Simulation summary

AgCuIn2S4 [I-42m] by r2SCAN + SOC => SOC-corrected r2SCAN band gap 0.29 eV
SrY3In4 [P4/mmm] by r²SCAN => interband imaginary permittivity ε″ at 0.5 eV 12, interband imaginary permittivity ε″ at 0.75 eV 19, interband imaginary permittivity ε″ at 1 eV 28, interband imaginary permittivity ε″ at 1.25 eV 30, interband imaginary permittivity ε″ at 1.5 eV 30, interband imaginary permittivity ε″ at 2 eV 27